First-principles data

Y4Ga2O9 [P2_1/c]; r²SCAN+rVV10; shear modulus G: 63 GPa; Young's modulus: 163 GPa
ScCuSb [P3m1]; DFT (r2SCAN); shear modulus G: 48 GPa; Young's modulus: 122 GPa
Tl2Ca(CN2)2 [P-3m1]; r²SCAN+rVV10; shear modulus G: 11 GPa; Young's modulus: 29 GPa
MgCdHfS4 [Imma]; r²SCAN+rVV10; shear modulus G: 25 GPa; Young's modulus: 67 GPa